We ran HSE06 on the Zn$_{3}$Ir$_{3}$Mg$_{2}$(010) surface (space group No. 38) (slab thickness = 17.8 Å) and found that its theoretical E$_{gap}$ is 0.00 eV.

We ran r2SCAN on a neutral Sr vacancy (VSr) in Ir$_{3}$MgSr$_{2}$Sb$_{4}$ (space group No. 115) (calculated in a cell of 30 atoms) and found that its mean outward relaxation of the nearest neighbours around the defect is -0.030 Å and its greatest distance moved by any host atom is 0.206 Å.

We ran HSE06 on the PdRuLaSi$_{2}$(100) surface (space group No. 119) (slab thickness = 12.3 Å) and found that its electronic DOS in a window of about ±0.2 eV centered on the Fermi energy is 0.295 states/eV per atom.

When the (110) surface of RhCo (space group I41/amd) (5.1 Å film) is calculated with PBEsol (remark: doubtful), the spin polarisation in the vicinity of the Fermi level is -11.20 %.

We ran r2SCAN on a neutral Pt vacancy (VPt) (4-fold site) in Pt$_{4}$Sr$_{2}$Si$_{3}$ (space group No. 5) (calculated in a cell of 36 atoms) (remark: doubtful: the cells may differ in a second way, such as a distortion that only some of them made, so their differences needn't come from the stated change) and found that its electronic DOS in a window of about ±0.4 eV centered on the Fermi energy is 0.439 states/eV per atom.

When the AgRu$_{2}$Y$_{4}$(0001) surface (space group No. 166) (slab thickness = 7.7 Å) is calculated with r2SCAN, the surface formation energy is 1.03 J m-2.

When HgSn$_{2}$S$_{3}$ (space group No. 139) is calculated with r2SCAN+SOC (remark: doubtful: it includes the strain energy of another functional's geometry), the ΔE$_{f}$ is -0.30 eV/atom.

When the AlTlPo$_{2}$(101) surface (space group No. 140) (slab thickness = 10.7 Å) is calculated with PET-MAD-S 1.6 (machine-learned potential), the surface formation energy is 0.35 J m-2.

When the Sr$_{2}$O$_{5}$I(001) surface (space group No. 5) (slab thickness = 11.3 Å) is calculated with r2SCAN, the surface formation energy is 0.53 J m-2.

We ran HSE06 on the SnPbMgS$_{3}$(11$\bar{2}$0) surface (space group No. 156) (slab thickness = 4.0 Å) and found that its theoretical E$_{g}$^dir is 3.143 eV.

We ran r2SCAN+rVV10 on Fe substituting for Mo (next to 6 Al and 8 Mo) in Mo4Al3 (space group I4/mmm) (1 in 20) and found that its ΔE$_{sub}$ is 1.03 eV.

We ran HSE06 on a Hg-on-Al substitution (HgAl) (site 1 of 3) in SnAl$_{4}$Au$_{3}$Y$_{2}$ (space group No. 21) (1 out of 12) and found that its electronic DOS in a window of about ±0.4 eV centered on the Fermi energy is 0.293 states/eV per atom.

When CdAuCs$_{2}$O (space group No. 11) is calculated with r2SCAN, the ΔE$_{f}$ is -0.76 eV/atom.

We ran r2SCAN+D4 on a neutral Bi vacancy (site 2 of 2) in CsRbMg2Bi2 (space group P4mm) (48-atom cell) (remark: doubtful: the moment doesn't fit the electron count, so bands are partly filled on this k-mesh) and found that its theoretical largest energy gap near the Fermi level is 0.839 eV and its theoretical gap between the highest occupied and lowest unoccupied levels is 0.000 eV.

When the In$_{3}$AuBa(100) surface (space group No. 107) (slab thickness = 7.1 Å) is calculated with HSE06, the theoretical E$_{gap}$ is 0.00 eV.

We ran HSE06 on the CrTl$_{2}$NaCl$_{6}$(10$\bar{1}$0) surface (space group No. 164) (slab thickness = 11.9 Å) and found that its surface formation energy is 0.06 J m-2.